DFT results

1. BaPd2Bi2 [P4/mmm]: DFT (PBEsol) elastic constant C33 97.63 GPa, elastic constant C44 18.87 GPa, direction-averaged ωp 4.289 eV, basal-plane Drude plasma energy ħω_p 4.300 eV, Drude plasma energy ħω_p along the c axis 4.267 eV, ρ0λ averaged over transport directions 19.16 10⁻¹⁶ Ω m²